DFT results

Calculations on YCuSnSe3 (Cmcm) with r2SCAN shifted to the HSE06 gap yield a n∞ of 3.18, an optical dielectric constant of 10.1, an index of refraction at 589 nm of 3.78, an optical birefringence (λ → ∞) of 0.232, a Δn(589 nm) of 0.389 and a direct-transition absorption onset at α = 1 × 10⁴ cm⁻¹ of 2.14 eV.